Computed values

r2SCAN gives SrRuRhSb2 in I-4m2 a plasma frequency ωp of 3.65 eV, an RMS Fermi velocity of 5.17 ×10⁵ m/s, a bulk resistivity × electron mean free path of 20.1 ×10⁻¹⁶ Ω m², a ħω_p,min of 3.14 eV, an ωp,max of 4.51 eV and a product of bulk resistivity and mean free path (ρ0λ) along the optimal axis of 14.8 ×10⁻¹⁶ Ω m².

r2SCAN gives Ag₁₂Ba in I4/mmm a plasma frequency ωp of 4.90 eV, an RMS Fermi velocity of 8.33 ×10⁵ m/s, a bulk resistivity × electron mean free path of 18.0 ×10⁻¹⁶ Ω m², a ħω_p,min of 4.56 eV, an ωp,max of 5.07 eV and a product of bulk resistivity and mean free path (ρ0λ) along the optimal axis of 17.4 ×10⁻¹⁶ Ω m².

r2SCAN predicts that TbTiSi in P4/nmm has a plasma frequency ωp of 2.43 eV, an RMS Fermi velocity of 3.44 ×10⁵ m/s, a bulk resistivity × electron mean free path of 30.0 ×10⁻¹⁶ Ω m², a ħω_p,min of 0.39 eV, an ωp,max of 2.96 eV and a product of bulk resistivity and mean free path (ρ0λ) along the optimal axis of 20.3 ×10⁻¹⁶ Ω m².

r2SCAN gives GaZn₃Ni₁₂ in P4/mmm a plasma frequency ωp of 4.59 eV, an RMS Fermi velocity of 3.81 ×10⁵ m/s, a bulk resistivity × electron mean free path of 10.4 ×10⁻¹⁶ Ω m², a ħω_p,min of 4.26 eV, an ωp,max of 4.75 eV and a product of bulk resistivity and mean free path (ρ0λ) along the optimal axis of 9.57 ×10⁻¹⁶ Ω m².

r2SCAN gives AuTi₄GeC₂ in P6̄m2 a plasma frequency ωp of 3.03 eV, an RMS Fermi velocity of 2.72 ×10⁵ m/s, a bulk resistivity × electron mean free path of 17.3 ×10⁻¹⁶ Ω m², a ħω_p,min of 2.57 eV, an ωp,max of 3.24 eV and a product of bulk resistivity and mean free path (ρ0λ) along the optimal axis of 16.0 ×10⁻¹⁶ Ω m².

r2SCAN gives half-Heusler MnCoTe a plasma frequency ωp of 3.88 eV, an RMS Fermi velocity of 4.80 ×10⁵ m/s, a bulk resistivity × electron mean free path of 15.7 ×10⁻¹⁶ Ω m² and a spin polarisation of the current of 100 %.

r2SCAN predicts that AuPt₂La₄ in I4₁/amd has a plasma frequency ωp of 1.98 eV, an RMS Fermi velocity of 1.94 ×10⁵ m/s, a bulk resistivity × electron mean free path of 27.2 ×10⁻¹⁶ Ω m², a ħω_p,min of 1.65 eV, an ωp,max of 2.13 eV and a product of bulk resistivity and mean free path (ρ0λ) along the optimal axis of 24.1 ×10⁻¹⁶ Ω m².

r2SCAN gives Sr3Ag2Ge3 in Cmcm a plasma frequency ωp of 2.71 eV, an RMS Fermi velocity of 4.08 ×10⁵ m/s, a bulk resistivity × electron mean free path of 29.3 ×10⁻¹⁶ Ω m², a ħω_p,min of 1.57 eV, an ωp,max of 3.58 eV and a product of bulk resistivity and mean free path (ρ0λ) along the optimal axis of 19.0 ×10⁻¹⁶ Ω m².

r2SCAN predicts that SnAuNi in F4̄3m has a plasma frequency ωp of 7.66 eV, an RMS Fermi velocity of 9.03 ×10⁵ m/s and a bulk resistivity × electron mean free path of 7.61 ×10⁻¹⁶ Ω m².

r2SCAN predicts that Mg₉LaBa₂ in R3̄m has a plasma frequency ωp of 3.06 eV, an RMS Fermi velocity of 3.58 ×10⁵ m/s, a bulk resistivity × electron mean free path of 20.3 ×10⁻¹⁶ Ω m², a ħω_p,min of 2.92 eV, an ωp,max of 3.12 eV and a product of bulk resistivity and mean free path (ρ0λ) along the optimal axis of 19.3 ×10⁻¹⁶ Ω m².

r2SCAN+rVV10 predicts that BiIn₂Ca in I4̄m2 has a plasma frequency ωp of 4.62 eV, an RMS Fermi velocity of 7.60 ×10⁵ m/s, a bulk resistivity × electron mean free path of 18.4 ×10⁻¹⁶ Ω m², a ħω_p,min of 4.29 eV, an ωp,max of 5.21 eV and a product of bulk resistivity and mean free path (ρ0λ) along the optimal axis of 15.4 ×10⁻¹⁶ Ω m².

r2SCAN predicts that Zn₃Au₂NiHf₃ in P6̄2m has a plasma frequency ωp of 3.37 eV, an RMS Fermi velocity of 3.63 ×10⁵ m/s, a bulk resistivity × electron mean free path of 17.2 ×10⁻¹⁶ Ω m², a ħω_p,min of 1.75 eV, an ωp,max of 5.29 eV and a product of bulk resistivity and mean free path (ρ0λ) along the optimal axis of 7.18 ×10⁻¹⁶ Ω m².

r2SCAN predicts that GaNiMg₄ in C2/c has a plasma frequency ωp of 4.42 eV, an RMS Fermi velocity of 6.35 ×10⁵ m/s, a bulk resistivity × electron mean free path of 17.4 ×10⁻¹⁶ Ω m², a ħω_p,min of 4.00 eV, an ωp,max of 4.87 eV and a product of bulk resistivity and mean free path (ρ0λ) along the optimal axis of 15.0 ×10⁻¹⁶ Ω m².

r2SCAN+rVV10 predicts that IrPt₂Te₆ in C2/m has a plasma frequency ωp of 2.31 eV, an RMS Fermi velocity of 4.01 ×10⁵ m/s, a bulk resistivity × electron mean free path of 42.3 ×10⁻¹⁶ Ω m², a ħω_p,min of 1.75 eV, an ωp,max of 2.82 eV and a product of bulk resistivity and mean free path (ρ0λ) along the optimal axis of 29.7 ×10⁻¹⁶ Ω m².

r2SCAN gives PdTi₃C in Cmcm a plasma frequency ωp of 2.59 eV, an RMS Fermi velocity of 2.56 ×10⁵ m/s, a bulk resistivity × electron mean free path of 20.8 ×10⁻¹⁶ Ω m², a ħω_p,min of 1.69 eV, an ωp,max of 3.54 eV and a product of bulk resistivity and mean free path (ρ0λ) along the optimal axis of 12.2 ×10⁻¹⁶ Ω m².

r2SCAN+rVV10 gives Bi₂Sn₃Ba₂ in C2/m a plasma frequency ωp of 3.73 eV, an RMS Fermi velocity of 6.03 ×10⁵ m/s, a bulk resistivity × electron mean free path of 23.5 ×10⁻¹⁶ Ω m², a ħω_p,min of 1.94 eV, an ωp,max of 5.43 eV and a product of bulk resistivity and mean free path (ρ0λ) along the optimal axis of 12.2 ×10⁻¹⁶ Ω m².

r2SCAN predicts that Fe2PdPt9 in P4/mmm has a plasma frequency ωp of 4.79 eV, an RMS Fermi velocity of 4.28 ×10⁵ m/s, a bulk resistivity × electron mean free path of 10.3 ×10⁻¹⁶ Ω m², a ħω_p,min of 3.98 eV, an ωp,max of 5.14 eV and a product of bulk resistivity and mean free path (ρ0λ) along the optimal axis of 9.02 ×10⁻¹⁶ Ω m².

r2SCAN gives IrVHf in Imma a plasma frequency ωp of 4.17 eV, an RMS Fermi velocity of 4.35 ×10⁵ m/s, a bulk resistivity × electron mean free path of 12.6 ×10⁻¹⁶ Ω m², a ħω_p,min of 3.59 eV, an ωp,max of 4.68 eV and a product of bulk resistivity and mean free path (ρ0λ) along the optimal axis of 9.82 ×10⁻¹⁶ Ω m².

r2SCAN gives ScMg2Au in Cmcm a plasma frequency ωp of 3.93 eV, an RMS Fermi velocity of 4.40 ×10⁵ m/s, a bulk resistivity × electron mean free path of 15.0 ×10⁻¹⁶ Ω m², a ħω_p,min of 3.81 eV, an ωp,max of 4.00 eV and a product of bulk resistivity and mean free path (ρ0λ) along the optimal axis of 14.6 ×10⁻¹⁶ Ω m².

r2SCAN gives GaHf₂ in I4/mcm a plasma frequency ωp of 4.10 eV, an RMS Fermi velocity of 3.80 ×10⁵ m/s, a bulk resistivity × electron mean free path of 12.2 ×10⁻¹⁶ Ω m², a ħω_p,min of 3.39 eV, an ωp,max of 5.25 eV and a product of bulk resistivity and mean free path (ρ0λ) along the optimal axis of 8.51 ×10⁻¹⁶ Ω m².

r2SCAN predicts that CuAgOTe in P4/nmm has a plasma frequency ωp of 3.68 eV, an RMS Fermi velocity of 5.02 ×10⁵ m/s, a bulk resistivity × electron mean free path of 21.2 ×10⁻¹⁶ Ω m², a ħω_p,min of 0.99 eV, an ωp,max of 4.45 eV and a product of bulk resistivity and mean free path (ρ0λ) along the optimal axis of 15.2 ×10⁻¹⁶ Ω m².

r2SCAN predicts that Cr₂GeN in Cmcm has a plasma frequency ωp of 2.72 eV, an RMS Fermi velocity of 2.24 ×10⁵ m/s, a bulk resistivity × electron mean free path of 16.1 ×10⁻¹⁶ Ω m², a ħω_p,min of 2.42 eV, an ωp,max of 3.23 eV and a product of bulk resistivity and mean free path (ρ0λ) along the optimal axis of 12.0 ×10⁻¹⁶ Ω m².

r2SCAN gives GaMoTiC in P6₃mc a plasma frequency ωp of 3.78 eV, an RMS Fermi velocity of 4.22 ×10⁵ m/s, a bulk resistivity × electron mean free path of 15.1 ×10⁻¹⁶ Ω m², a ħω_p,min of 2.74 eV, an ωp,max of 4.20 eV and a product of bulk resistivity and mean free path (ρ0λ) along the optimal axis of 12.4 ×10⁻¹⁶ Ω m².

r2SCAN gives Mg₆ScY₂ in P6/mmm a plasma frequency ωp of 4.13 eV, an RMS Fermi velocity of 4.36 ×10⁵ m/s, a bulk resistivity × electron mean free path of 14.0 ×10⁻¹⁶ Ω m², a ħω_p,min of 3.58 eV, an ωp,max of 5.07 eV and a product of bulk resistivity and mean free path (ρ0λ) along the optimal axis of 8.97 ×10⁻¹⁶ Ω m².